CrPt$_{2}$Pd (P4/mmm), Co$_{\mathrm{Cr}}$, 1 in 8 by HSE12s -> density of states within about 0.4 eV of the Fermi energy 0.606 states/eV per atom, spin polarization near E$_{F}$ -0.90 %, total spin moment per cell 31.54 Bohr magnetons, max. atomic spin moment m$_{s}$ 3.654 Bohr magnetons